HfZrO4 (Pc), Al on Zr's site next to W on Hf's site, polar orthorhombic phase, Hf and Zr in alternate (001) planes, charge -1, spin 1, about C1 symmetry, nucleus: Al with 6 O at 1.89 to 2.08 Å, part of the defect, 3.19 Å from the atom with the most spin by r2SCAN on HSE06 geometries (remark: the isotropic part lacks core polarization) → isotropic ²⁷Al hyperfine coupling a 11.3 MHz, axial ²⁷Al hyperfine coupling b (A∥ = a + 2b) 0.73 MHz
substitutional Mg–V_Al pair diffusion along the Σ3 (112)[1-10] symmetric tilt grain boundary in CsCl-type IrAl by DFT-PBEsol (remark: not checked against measurements) → migration barrier (along [1-10]) 2.48 eV, migration barrier (along [11-1]) 3.30 eV, migration barrier in the easiest direction minus the bulk's -0.30 eV, migration barrier in the easiest direction minus the bulk's, plus the segregation energy -0.03 eV